First-principles data

DFT (r2SCAN) run on ThZnN2 (Pmmn) finished: ΔH_f = -1.0 eV/atom
DFT (r2SCAN) run on Al2GaInSb4 (C2/m) finished: ΔH_f = 0.0 eV/atom